{"compound": "threefold N beside Nb in HfO2, 5 nm on 4.4 nm of SiO2", "method": "VASP (PBEsol, Makov-Payne)", "memory window ΔV_th [V]": 1.96, "log10 of the retention time in seconds": 8.95, "base-10 logarithm of the erase time t_erase in s": -5.32}